DFT results

Q: What does PBEsol give for a Sn adatom on Cu(100) (unreacted adsorbed state) (remark: the same calculation in r2SCAN+rVV10 missed its lab check; the program warned about an electronic state)?
A: The atomic binding energy to the surface, referenced to the atom in vacuum (positive if bound) is 4.13 eV.

Q: What does LAK + Boltzmann transport with a constant mean free path give for Y2Ni2In (P4/mbm) (relaxed using the r2SCAN functional) (remark: not checked against measurements)?
A: The transverse orbital magnetoresistance Δρ/ρ at Bλ = 100 T nm (averaged over three axes) is 2.9 %, the transverse orbital magnetoresistance Δρ/ρ at Bλ = 1000 T nm (averaged over three axes) is 62 %, the three-axis-averaged longitudinal orbital magnetoresistance at Bλ = 100 T·nm is 1.0 % and the three-axis-averaged longitudinal orbital magnetoresistance at Bλ = 1000 T·nm is 12 %.

Task: estimate the r2SCAN+rVV10 with HSE06 band edges result for C on S's site in wurtzite CdS (P63mc) (remark: such peaks were too low in GaN).
Answer: luminescence band maximum for radiative capture of a hole by the defect with charge -1 0.74 eV

Q: What does LAK on r2SCAN geometries give for an O atom (neighbours Ga at 1.84 Å (which has 5 O), Zn at 1.88 Å (4 O), In at 2.09 Å (5 O); 2.75 Å from the defect) at interstitial H (charge -1; as H on metal; nearest metals In at 1.9 Å, In at 1.9 Å, Ga at 3.2 Å, Ga at 3.2 Å and Zn at 3.3 Å) in InGaZnO4 in a low-density amorphous state at 4.75 g/cm³ (remark: such values missed their lab check; a learned potential made the glass; usually not the lowest form at this charge; includes a lasting rearrangement of the glass)?
A: The ¹⁷O NMR quadrupolar coupling parameter C_Q is 4.58 MHz and the η (EFG) is 0.49.

Task: estimate the transition-state theory on r2SCAN+rVV10 result for the reaction [C6H5N]H* + Hf(NMe2)4 → [C6H5N]Hf(NMe2)3* + HNMe2 (Hf(NMe2)4 = tetrakis(dimethylamido)hafnium) at a full inhibitor layer of aniline (bound by aniline + OH* → C6H6N* + H2O; 2.7 per nm²), less one molecule per cell, on amorphous MoO3 with 4.1 × 10¹⁴ OH/cm² (model of Mo native oxide) (1.46 nm² supercell, gas pressure 10 Pa) (remark: not checked against measurements; a higher saddle may lie on the way; a structure isn't fully relaxed; from a constrained structure, not a true saddle; its electronic state is in doubt; one patch of a glass that a learned potential made; with estimated vibrations).
Answer: log10 of the site-normalized net reaction rate in s⁻¹ at 150 °C, with competing channels neglected 0.8, log10 of the site-normalized net reaction rate in s⁻¹ at 250 °C, with competing channels neglected 3.0 and log10 of the site-normalized net reaction rate in s⁻¹ at 350 °C, with competing channels neglected 2.4

Task: estimate the r2SCAN + Landauer transport result for the (50-52)[1-210] symmetric tilt grain boundary in hcp Ru (remark: this method missed its lab check; may not be converged).
Answer: resistance–area product (RA) 0.766 fΩ m², average reflection probability R 53.1 % and Landauer–Büttiker conductance per unit area 0.6930 ×10¹⁵ S/m²

Q: What does RPBE on rescaled r2SCAN geometries give for a free-standing [100] nanowire (d = 0.87 nm) of silver (Fm-3m) (periodic cell containing 14 atoms) (remark: not checked against measurements)?
A: The E − E_bulk per atom at 0 K is 0.373 eV per atom and the excess energy per unit nominal surface area at 0 K is 0.71 J/m2.

Task: estimate the PBEsol result for t-Hf0.5Zr0.5O2:Er (P42/nmc) with 6.25% Er on the cation sublattice and 1.56% charge-compensating V_O on the O sublattice (coherent with the (111) plane of the polar phase at 0% biaxial strain, in its own most stable orientation, one SQS supercell (Hf15Zr15Er2O63)) (remark: not checked against measurements).
Answer: one third of the trace of the optical dielectric tensor 5.31

Q: What does transition-state theory on HSE06-D3(BJ)//r2SCAN+rVV10 give for the reaction [C11H19O2]* + HfCl4 → Cl* + [C11H19O2]HfCl3 at a full inhibitor layer of 2,2,6,6-tetramethyl-3,5-heptanedione (enol) (bound by Hthd + OH* → C11H19O2* + H2O; 1.4 per nm²) on amorphous SiO2 with 4.1 OH per nm² (1.45 nm² cell, gas at 10 Pa) (remark: not checked against measurements; an unconfirmed saddle; one patch of a glass that a learned potential made; the reference layer relaxed to a lower form; the slab has a lower form; with estimated vibrations)?
A: The log10 of the site-normalized net reaction rate in s⁻¹ at 150 °C, with competing channels neglected is -16.5, the log10 of the site-normalized net reaction rate in s⁻¹ at 250 °C, with competing channels neglected is -13.6 and the log10 of the site-normalized net reaction rate in s⁻¹ at 350 °C, with competing channels neglected is -11.6.

Task: estimate the B2GP-PLYP-D3(BJ)//ωB97X-D3(BJ) result for the gas-phase dissociation Zn(SiMe3) → Zn + SiMe3 (remark: not checked against measurements).
Answer: D_0 0.59 eV

Task: estimate the rev-vdW-DF2//r2SCAN+rVV10 result for the reaction MoCl5 → MoCl4* + Cl* at a full inhibitor layer of butyltrihydroxysilane (bound by Si(nBu)(OH)3 → SiC4H11O3* + ½ H2; 5.6 per nm²) on bare TiN(100) (1.78 nm² cell) (remark: not checked against measurements; a surface atom is drawn up, over an unknown barrier; from a constrained structure, not a true saddle).
Answer: ΔE‡ relative to the separated reactants 4.87 eV and transition-state energy difference between the inhibited and uninhibited surfaces (inhibited − uninhibited, each at its best site) 9.70 eV

Task: estimate the DD-PBE0 on HSE06 geometries result for Y replacing Si in beta-silicon nitride (P6_3/m) (charge 0, spin 1/2, about Cs symmetry, nucleus: Si with 4 N at 1.65 to 1.78 Å, 3.72 Å from the atom with the most spin, mean of 2 alike) (remark: the isotropic part lacks core polarization).
Answer: isotropic part of the ²⁹Si hyperfine tensor 3.57 MHz and A_dip(²⁹Si) (A∥ = A_iso + 2A_dip) -0.20 MHz

Q: What does harmonic transition-state theory on rev-vdW-DF2 give for dissociation of adsorbed BHOC(CF3)(CHC(CF3)(O)) into adsorbed BOC(CF3)(CHC(CF3)(O)) and an adsorbed H atom on the (111) surface of Ir (remark: this method missed its lab check on barriers; the barrier may be too low, as DFT didn't follow the whole path)?
A: The lg(k_fwd/s⁻¹) at 200 °C is 11.6, the lg(k_fwd/s⁻¹) at 300 °C is 11.8, the lg(k_fwd/s⁻¹) at 400 °C is 11.9 and the log10 of the backward rate constant in site⁻¹ s⁻¹ at 300 °C and unit coverages is 5.9.

Task: estimate the ωB97M(2)//PBE0-D3(BJ) result for the gas-phase reaction SiCl2(NH2)2 → SiCl2(NH2) + NH2 (remark: not checked against measurements).
Answer: DH_298 (bond dissociation enthalpy) 473.7 kJ mol⁻¹

Task: estimate the r2SCAN+rVV10 result for a C atom (in C5H9N2, which has no bond to the surface; bonded to H and 2 N) of reacted 1,3-dimethylimidazol-2-ylidene (turned into C5H9N2 (with H from the slab, with no bond to the surface)) on (OH + H)/Si(100)-(2×1) (one pair per dimer, all OH on one side of the row) (surface coverage 0.85 nm⁻²) (remark: other products may be lower).
Answer: length of the C–H bond 1.12 Å, smallest bond length d(C–N) 1.33 Å, maximum C–N bond length 1.34 Å and vertical distance above the highest heavy atom of the adsorbate-free surface 1.6 Å

Q: What does ωB97M-V//ωB97X-D3(BJ) give for gaseous CH3CC (remark: not checked against measurements)?
A: The adiabatic electron affinity is 2.90 eV.

Task: estimate the binary-encounter-Bethe (BEB) theory on Hartree-Fock orbitals with an ωB97M-V threshold result for gaseous SnH(OMe)3 (name: hydridotrimethoxotin) (remark: not checked against measurements).
Answer: total electron ionization cross section at 100 eV 16.0 Å², total electron ionization cross section at 200 eV 13.2 Å², total electron ionization cross section at 500 eV 7.92 Å² and total electron ionization cross section at 1000 eV 4.85 Å²

Q: What does r2SCAN give for an O atom (bonded to 1 In and 2 Ga; 1.89 Å from the defect) at interstitial H (charge +1; as a hydroxyl; nearest metals Ga at 2.4 Å, Zn at 2.6 Å, In at 2.6 Å, Ga at 3.1 Å and Ga at 3.5 Å) in amorphous In-Ga-Zn oxide (In:Ga:Zn = 1:1:4) (remark: such values missed their lab check; a learned potential made the glass)?
A: The ¹⁷O NMR quadrupolar coupling parameter C_Q is 3.70 MHz and the η (EFG) is 0.69.

Task: estimate the PBEsol result for the Σ11 (113)[1-10] symmetric tilt grain boundary in fluorite CoSi2 (remark: not checked against measurements; may include another fault beside the boundary; a lower structure may exist).
Answer: GB energy 0.899 J/m2

Task: estimate the r2SCAN with HSE06 band edges result for Zr replacing Al in alpha-alumina (best-case growth conditions for incorporation, μ_Zr = -0.87 eV and μ_Al = -0.49 eV with the elemental standard states as zero) (remark: not checked against measurements).
Answer: E_form at the VBM (q = +1) -2.61 eV, E_form at the VBM (q = 0) 3.65 eV, E_form at the VBM (q = -1) 11.10 eV, E_form at the VBM (q = -2) 19.26 eV, E_form at the VBM (q = -3) 27.63 eV and formation energy with the Fermi level at midgap 1.44 eV

Task: estimate the r2SCAN result for Ta replacing Hf in hafnium oxide (Pca2_1) (remark: the spin is unsure).
Answer: local magnetic moment on the Ta atom in charge state -1, within its PAW sphere 1.25 Bohr magnetons

Q: What does r2SCAN-D4//ωB97X-D3(BJ) give for the gas-phase dissociative electron attachment e⁻ + ZnCl(Me-amd) → ZnCl + Me-amd⁻ (Me-amd: N,N'-dimethylacetamidinato) (remark: not checked against measurements)?
A: The thermochemical onset at 0 K is 1.94 eV.

Task: estimate the HSE06 on r2SCAN geometries result for an O atom (bonded to 2 Ga and 1 Zn; to 1 In and 2 Ga without the defect; 2.82 Å from the defect) at an O vacancy (charge 0; the missing O was bonded to 1 In and 2 Ga; nearest metals Ga at 1.2 Å, In at 1.9 Å, Ga at 2.1 Å, Ga at 3.3 Å and Zn at 3.4 Å) in a-In–Ga–Zn–O with cation ratio In:Ga:Zn = 2:1:2 (remark: such values missed their lab check; a learned potential made the glass; it may ionize in a larger cell).
Answer: ¹⁷O NMR quadrupolar coupling parameter C_Q 3.24 MHz

Task: estimate the optB88-vdW//rev-vdW-DF2 result for the reaction RhO(Me-amd)* → Rh(Me-amd)* + O* on Rh(111) (Me-amd: N,N'-dimethylacetamidinate) (remark: this method puts whole depositions too far uphill).
Answer: ΔEr (each adsorbed species calculated separately) 0.13 eV